Calculated properties

P4Y3Zr [#65] was studied in r2SCAN, where its worst-axis resistivity scaling figure of merit ρ0 × λ equals 24.7 ×10⁻¹⁶ Ω m². Within r2SCAN, MgPtP [Pmc21] is found to have a worst-axis resistivity scaling figure of merit ρ0 × λ of 81.2 ×10⁻¹⁶ Ω m². Ga3Ta5 [#140] was studied in r2SCAN, where its worst-axis resistivity scaling figure of merit ρ0 × λ equals 21.0 ×10⁻¹⁶ Ω m². Within r2SCAN, C3ScW2Y [#8] is found to have a worst-axis resistivity scaling figure of merit ρ0 × λ of 40.2 ×10⁻¹⁶ Ω m². PaSn4Ti6 [#166] was studied in r2SCAN, where its worst-axis resistivity scaling figure of merit ρ0 × λ equals 38.4 ×10⁻¹⁶ Ω m² and its degree of transport spin polarisation equals 9 %. FeNi4Zn [#12] was studied in r2SCAN, where its worst-axis resistivity scaling figure of merit ρ0 × λ equals 10.4 ×10⁻¹⁶ Ω m² and its degree of transport spin polarisation equals 61 %. Y4AgAl3 [P4/mmm] was studied in r2SCAN, where its worst-axis resistivity scaling figure of merit ρ0 × λ equals 39.6 ×10⁻¹⁶ Ω m². WIrP [Pnma] was studied in r2SCAN, where its worst-axis resistivity scaling figure of merit ρ0 × λ equals 120 ×10⁻¹⁶ Ω m². Within r2SCAN, Ti6ZnSb2 [P-62m] is found to have a worst-axis resistivity scaling figure of merit ρ0 × λ of 67.3 ×10⁻¹⁶ Ω m². Ag3AlMg2 [#65] was studied in r2SCAN, where its worst-axis resistivity scaling figure of merit ρ0 × λ equals 13.9 ×10⁻¹⁶ Ω m². Within r2SCAN, Cu2IrO6 [#58] is found to have a worst-axis resistivity scaling figure of merit ρ0 × λ of 42.8 ×10⁻¹⁶ Ω m². Ba12Pt5Rh [#12] was studied in r2SCAN+rVV10, where its worst-axis resistivity scaling figure of merit ρ0 × λ equals 70.0 ×10⁻¹⁶ Ω m². Within r2SCAN, SrAg3Ge [I4mm] is found to have a worst-axis resistivity scaling figure of merit ρ0 × λ of 22.2 ×10⁻¹⁶ Ω m². Within r2SCAN, Hf2Ni2Cu [Immm] is found to have a worst-axis resistivity scaling figure of merit ρ0 × λ of 22.1 ×10⁻¹⁶ Ω m². FeRhV2 [#51] was studied in r2SCAN, where its worst-axis resistivity scaling figure of merit ρ0 × λ equals 90.7 ×10⁻¹⁶ Ω m². Within r2SCAN, Ni2PtAu [Pmmm] is found to have a worst-axis resistivity scaling figure of merit ρ0 × λ of 9.99 ×10⁻¹⁶ Ω m² and a degree of transport spin polarisation of 40 %.